Formula  Symmetry  Case  Theory  Electron-phonon coupling constant λ  Electrons' mean free path at 300 K [nm]
VTiWSi6  P2, #3  keeping the ZrTiWSi6 lattice  DFT-PBEsol  0.453  5.008
Ti2GaAl3  Cmmm  -  DFT (r2SCAN)  0.200  11.51
Li2CdIn  F-43m, #216  keeping the Li2IrIn lattice  DFT-PBEsol  0.266  22.89
Sr2AuGe  Amm2, #38  keeping the Sr2IrGe lattice  DFT-PBEsol  0.416  4.760